Task: estimate the r2SCAN+SOC result for a neutral gold-site vacancy in Cu₂AuPt₉ (space group P4/mmm) (48 atoms per supercell, pure elements as reference) (remark: doubtful: it includes the strain energy of another functional's geometry).
Answer: formation energy 0.77 eV

Q: What does TPSS give for a neutral tin antisite on the germanium site (site 5 of 10) in SnGe₅ (space group P3m1) (48-site supercell, μ_Sn at the Sn-rich limit) (remark: doubtful: it includes the strain energy of another functional's geometry)?
A: The formation energy is 0.32 eV.

Task: estimate the r2SCAN meta-GGA result for a neutral Y vacancy (16-fold site) in Y3Cu7Zn2 (space group C2/m) (36-atom cell, from the pure elements).
Answer: formation energy 1.53 eV

Q: What does PET-OMat-S (machine-learned potential) give for a neutral gallium-site vacancy (site 3 of 3) in Al₃Ga₄ZnSr₂ (space group P-4m2) (30 atoms per supercell, pure elements as reference)?
A: The formation energy is 1.59 eV.

Task: estimate the TPSS result for a neutral calcium antisite on the magnesium site (4-fold site) in Al₂Mg₂CaN₄ (space group Cm) (27 atoms per supercell, pure elements as reference) (remark: doubtful: it includes the strain energy of another functional's geometry).
Answer: formation energy 1.02 eV

Q: What does vdW-DF2 give for neutral interstitial lanthanum in Al₃ZnAg₄La₂ (space group C222) (30 atoms per supercell, pure elements as reference) (remark: doubtful: it includes the strain energy of another functional's geometry)?
A: The formation energy is 4.92 eV.

Q: What does DFT-LDA give for a neutral helium-site vacancy in double perovskite CaHe₂ZrF₆ (40 atoms per supercell, pure elements as reference) (remark: doubtful: it includes the strain energy of another functional's geometry)?
A: The formation energy is 0.04 eV.

Q: What does r2SCAN meta-GGA give for a neutral silicon-site vacancy (next to 3 Ge and 1 Sn) in ordered Sn₀.₄Si₀.₂Ge₀.₄ (space group P1) (30 atoms per supercell, pure elements as reference) (remark: doubtful: it includes the strain energy of another functional's geometry)?
A: The formation energy is 0.85 eV.

Task: estimate the DFT (PBEsol) result for neutral hydrogen at an interstitial site in ordered Hf₀.₅Ti₀.₅WO₄ (space group Cmm2) (24 atoms per supercell, pure elements as reference).
Answer: formation energy 0.80 eV

Q: What does PBEsol+D3(BJ) give for a neutral O vacancy (site 3 of 4) in MgZnO2 (space group Cmmm) (24-atom cell, from the pure elements)?
A: The formation energy is 5.34 eV.

Q: What does OFR2 give for a neutral gold antisite on the calcium site in CuAuCa₂P₂ (space group P-6m2) (24 atoms per supercell, pure elements as reference) (remark: doubtful: it includes the strain energy of another functional's geometry)?
A: The formation energy is 3.30 eV.

Q: What does rev-vdW-DF2 give for a neutral Ta vacancy (site 1 of 2) in Ta3V2N5 (space group P-6m2) (40-atom cell, from the pure elements) (remark: doubtful: it includes the strain energy of another functional's geometry)?
A: The formation energy is 3.86 eV.

Q: What does r2SCAN+D3(BJ) give for a neutral carbon-site vacancy (site 3 of 5) in MgC₅P₂H₁₆O₉Cl₂ (space group P-1) (70 atoms per supercell, pure elements as reference)?
A: The formation energy is 0.86 eV.

Task: estimate the DFT (PBEsol) result for a neutral niobium antisite on the iridium site in Ir₂Nb₃Ti₃ (space group R32) (32 atoms per supercell, pure elements as reference).
Answer: formation energy 2.66 eV

Task: estimate the DFT (PBEsol) result for a neutral Sn vacancy (site 1 of 6) in Sn6GeSi3 (space group R3m) (30-atom cell, from the pure elements) (remark: doubtful: it relaxed to a cell whose proportions differ from the given one's by over 8%).
Answer: formation energy 2.55 eV

Task: estimate the DFT (PBEsol) result for a neutral sulfur-site vacancy in a sheet of ordered In₀.₂₅Ga₀.₇₅Se₀.₇₅S₀.₂₅ (48 atoms per supercell, pure elements as reference).
Answer: formation energy 3.08 eV